Simulation summary

G0W0 with the Bethe-Salpeter equation (from r2SCAN) gives strontium tellurate (P2₁/c, #14) a calculated optical gap E_opt from G_0W_0 plus the Bethe-Salpeter equation of 4.53 eV, a lowest zero-momentum exciton energy EX (G0W0/BSE) of 4.54 eV and a calculated Eb of the optical-gap exciton of 0.92 eV.
rev-vdW-DF2 gives titanium(III) oxyfluoride (Pmn2₁, #31) a ΔEf of -3.18 eV/atom.
r²SCAN gives Bi₃Ca₃Rh₂ (Cmcm, #63) an average volume per atom of 25.5 A^3/atom.
PBEsol predicts that Ag₃InZn (P2₁3, #198) (wavelength: 633, thickness: 10) has an average 400–700 nm optical absorption per particle volume for a small spherical nanoparticle in water of 10.6 μm² per μm³, an average 700–1350 nm optical absorption per particle volume for a small spherical nanoparticle in water of 2.8 μm² per μm³ and an imaginary part of the interband dielectric function averaged over 800–2500 nm of 73.6.
r²SCAN gives indium oxyfluoride (Fddd, #70) a volumetric mass density of 6.57 g/cc, an energy relative to competing phases of -23 meV per atom and an energy of cohesion of 4.34 eV/atom. As measured, InOF (Fddd) has a density of 6.6 g/cm³.
Eliashberg theory (on r2SCAN's linear response, with PBEsol's spin-orbit correction) predicts that ScPtSi2 (Pnma) has a γ (r2SCAN, with SOC correction if any) of 5.61 mJ/(mol K²), a superconducting transition temperature from anisotropic Eliashberg theory in r2SCAN, including any correction for spin-orbit coupling of 1.8 K, an electron-phonon interaction constant λ of 0.51, an isotropic Eliashberg Tc of 1.6 K, a clean-limit London penetration depth (r2SCAN, with any spin-orbit correction) of 77 nm and a coherence length ξ of the defect-free superconductor from r2SCAN, with any correction for spin-orbit interaction of 225 nm.
r²SCAN gives a (001)-oriented surface of N₄WZr₄ (I4/m, #87) a specific surface energy of 1.79 J/m².
r²SCAN predicts that the (10-12) surface of MnCoGe (P63mc) has a specific surface energy of 1.29 J/m².